According to r²SCAN+rVV10, the body-centered cubic Mo (110)/cubic ScPt3 (110) interface has an ideal work of separation (W_sep) of 4.99 J/m^2, a shortest nearest-neighbour distance across the interface of 2.56 Å and a CPD of -0.30 eV.

According to r²SCAN+rVV10, rutile-type SnO2 (100) covered by Re (0001) (remark: the interface didn't stay intact) has an interfacial spacing d of 1.23 Å.

According to HSE06 with spin–orbit coupling, the junction between MgS and GaAsP (31.25% P), (110) orientation, at the in-plane lattice constant of GaAs0.6875P0.3125 (remark: this method failed a lab check: barrier for electrons) has a conduction band lineup (second layer measured from the first layer) of -0.291 eV.

At the r2SCAN level, Pt in place of Al at the interface of Al(001) on Si(001) (0.42×10¹⁴ per cm²) (remark: the contact is strongly strained; an idealized interface; this method failed its lab check) shows an energy change on moving the impurity from bulk aluminum to the interface of -0.40 eV.

At the r²SCAN+rVV10 level, rhombohedral perovskite-type LaAlO3 (11−20) covered by Au (111) (remark: this method failed a lab check: a work of adhesion's change between two substrates) shows a separation work of 0.79 J/m^2, a work of adhesion (lesser of the work of separation and twice the metal surface energy) of 0.79 J/m^2 and a contact angle of 111 degrees.

According to r²SCAN with HSE06 band edges, the Tl3Ba/amorphous Al2O3 interface (remark: a learned potential made the glass; doubtful) has a p-SBH of 4.926 eV.

According to r²SCAN+rVV10, the tetragonal InGaP2 (112) [zincblende (110)]/orthorhombic InI (111) interface has an ideal work of separation (W_sep) of 0.66 J/m^2, a shortest nearest-neighbour distance across the interface of 2.74 Å and an interfacial dipole shift of 0.29 eV.

At the r²SCAN with hybrid band edges level, amorphous Sc0.7Si0.3O1.65 on 4H-SiC (remark: a learned potential made the glass; this method failed a lab check: barrier for electrons) shows a CBO (insulator minus the semiconductor) of 1.308 eV.

According to r²SCAN+rVV10, the rhombohedral YOF (0001)/orthorhombic P (010) interface has an ideal work of separation (W_sep) of 0.29 J/m^2, a shortest nearest-neighbour distance across the interface of 3.00 Å and an interfacial dipole shift of -0.08 eV.

At the r²SCAN with HSE06 band edges level, TaC in contact with InGaP2 (001) (remark: this method failed a lab check: a barrier's change between two contacts on one III–V crystal; this method failed a lab check: a barrier's change between two nitrides or other such compounds on Si or Ge) shows an n-SBH of 0.69 eV and a p-SBH of 1.04 eV.

At the r²SCAN+rVV10 level, the orthorhombic RuB2 (110)/orthorhombic Bi2TeO5 (100) interface shows a shortest nearest-neighbour distance across the interface of 1.36 Å and an interfacial dipole shift of 1.40 eV.

At the r²SCAN+rVV10 level, the α-Co2Si (101)/monoclinic ZrSe3 (001) interface shows a shortest nearest-neighbour distance across the interface of 2.16 Å and an interfacial dipole shift of 0.21 eV.

According to r²SCAN with hybrid band edges, the amorphous La0.9Si0.1O1.55/GaAs interface (remark: a learned potential made the glass; this method failed its lab check) has a CBO (insulator minus the semiconductor) of 2.08 eV and a VBO (barrier for holes from the semiconductor into the insulator) of 2.129 eV.

At the r²SCAN+rVV10 level, P63/m Ti3Se4(11-20) on P-3m1 TiS2(0001) (remark: this method failed a lab check: work of separation) shows an ideal work of separation (W_sep) of 0.36 J/m^2.

According to r²SCAN with hybrid band edges, the amorphous B0.7Ga0.3O1.5/1L MoS2 interface (remark: a learned potential made the glass; this method failed its lab check) has a CBO (insulator minus the semiconductor) of 2.111 eV and a VBO (barrier for holes from the semiconductor into the insulator) of 3.804 eV.

At the r²SCAN+rVV10 level, the orthorhombic SnS (100)/bixbyite Gd2O3 (110) interface shows an ideal work of separation (W_sep) of 0.69 J/m^2, a shortest nearest-neighbour distance across the interface of 2.12 Å and an interfacial dipole shift of 1.23 eV.